r2SCAN+D3(BJ) gives a neutral sulfur-on-gallium antisite (site 1 of 2) in In₂GaSe₂S [P3m1] (36-atom simulation cell, with respect to the elemental phases) a defect formation energy of 2.4 eV.
PBEsol predicts that Ca₃MgAg₂ [P4/mmm] has an elastic constant C33 of 41.88 GPa, an elastic constant C44 of 20.55 GPa, a Poisson's ratio (Hill average) of 0.291, a longitudinal speed of sound in a polycrystal of 3.834 km/s, a transverse speed of sound in a polycrystal of 2.082 km/s and an elastic Debye temperature of 232.9 K.
HSE12s gives the (100) surface plane of BaPd₂Sb₂ [P4/nmm] (thickness t = 7.1 Å) a calculated band gap of 0.0 eV.
r2SCAN predicts that the (100) surface plane of InSnBi [I4mm] (thickness t = 7.2 Å) has a calculated band gap of 0.0 eV.
PBEsol gives a neutral aluminum interstitial in Ga₂Al₃BAs₆ [Cm] (72 atoms/cell) a net spin moment of the cell of 1 μB and a largest spin moment on one atom of 0.078 μB.
HSE06 predicts that RbSnCl2I [P-1] has a calculated smallest direct gap of 2.653 eV.
PBEsol predicts that chlorine substituting for boron in Y₂Ru₂BSi₂ [C2/m] (1 out of 4) has a density of states within about 0.4 eV of the Fermi level of 0.485 states/eV per atom.
r2SCAN predicts that the (101̄1) surface plane of TiAg₂ [P6/mmm] (thickness t = 4.5 Å) has a surface energy of 1.3 J/m².
HSE06 gives palladium substituting for iridium in Ti₂Ir₂Au [P4/mbm] (1 out of 12) a density of states within about 0.4 eV of the Fermi level of 0.429 states/eV per atom.
PET-OMat-S (machine-learned potential) predicts that a neutral Mn-on-Cl antisite in MnN4H8Cl2 [C2/m] (30-atom cell, from the pure elements) has a defect formation energy of 6.8 eV.
PBEsol predicts that Y substituting for La in La3HfSb5 [P63/mcm] (1 in 12) has a density of states within about 0.4 eV of the Fermi level of 0.315 states/eV per atom.
r2SCAN predicts that calcium substituting for lutetium in lutetium stannate [Fd3̄m] (1 out of 8) (remark: doubtful: the moment doesn't fit the electron count, so bands are partly filled on this k-mesh) has a net spin moment of the cell of 0.702 μB and a largest spin moment on one atom of 0.045 μB.
HSE06 gives bismuth substituting for arsenic in Sr₂CaNAs [Imma] (1 out of 8) a substitution energy of 0.3 eV.
PBEsol predicts that a neutral silicon-on-tungsten antisite in ordered W₀.₅Mo₀.₅Si₀.₅Ge₁.₅ [Amm2] (36 atoms/cell) has a density of states within about 0.4 eV of the Fermi level of 0.307 states/eV per atom.
LDA predicts that the neutral oxygen interstitial in RbTaSBr₄ [C2] (28-atom simulation cell, with respect to the elemental phases) (remark: doubtful: it includes the strain energy of another functional's geometry) has a defect formation energy of -1.9 eV.
MACE-MPA-0 (machine-learned potential) gives selenium substituting for sulfur (site 2 of 2) in ordered Cd₀.₅Hg₀.₅S [Pna2₁] (1 out of 16) a substitution energy of 0.0 eV.
rVV10 predicts that 1T-vanadium disulfide [P3̄m1] has a net moment of 0.2 μB per atom.
PBEsol gives Co₂Ag₂Cu₃ [C2/m] a net moment of 0.5 μB per atom.
r2SCAN+D3(BJ) predicts that Mg substituting for In (next to 5 Te) in In4SSe2Te3 [Cm] (1 in 12) has a density of states within about 0.4 eV of the Fermi level of 0.228 states/eV per atom.
LDA gives boron substituting for carbon (site 1 of 3) in Ge₂Si₃C₃ [Pm] (1 out of 12) a density of states within about 0.4 eV of the Fermi level of 0.109 states/eV per atom.
r2SCAN predicts that W₂B₃ [Imm2] has a volume of 10 Å³ per atom.
BLYP predicts that MgPd14Sb [P4/mmm] has a density of states within about 0.4 eV of the Fermi level of 1.139 states/eV per atom.
SCAN gives Rh substituting for Si in Co2HfSi2 [I4/mmm] (1 in 10) a density of states within about 0.4 eV of the Fermi level of 0.510 states/eV per atom.
PBEsol gives LuCuZnAs₂ [P3m1] a density of states within about 0.4 eV of the Fermi level of 0.110 states/eV per atom.
PBEsol gives a neutral missing arsenic atom in BaPd₂PAs [I4/mmm] (30 atoms/cell) a density of states within about 0.4 eV of the Fermi level of 0.407 states/eV per atom.
LDA predicts that iodine substituting for chlorine (site 2 of 4) in Sc₅CCl₈ [C2/m] (1 out of 16) has a density of states within about 0.4 eV of the Fermi level of 0.379 states/eV per atom.
vdW-DF3-opt1 gives the (010) surface of NbRu2NiAl2 [Amm2] (4.2 Å film) (remark: doubtful: it includes the strain energy of another functional's geometry) a surface energy of 2.3 J/m².
PBEsol predicts that the (11-20) surface of TiCuAl [P-6m2] (10.5 Å film) has a density of states within about 0.2 eV of the Fermi level of 0.992 states/eV per atom.
r2SCAN gives a neutral silicon interstitial in Co₃Al₃Si [R3̄m] (28 atoms/cell) a largest shift of a host atom of 2.285 Å.
HSE06 gives the (112̄0) surface plane of AuIn₂Sn₂Sb [R3̄m] (thickness t = 10.7 Å) (remark: doubtful: it includes the strain energy of another functional's geometry) a surface energy of 0.3 J/m².
r2SCAN gives cobalt substituting for aluminum in gamma′-trinickel aluminide [Pm3̄m] (1 out of 8) a substitution energy of 1.8 eV.
vdW-DF2 gives the (010) surface of NbW2Mo3 [Cmmm] (19.0 Å film) a density of states within about 0.2 eV of the Fermi level of 0.850 states/eV per atom.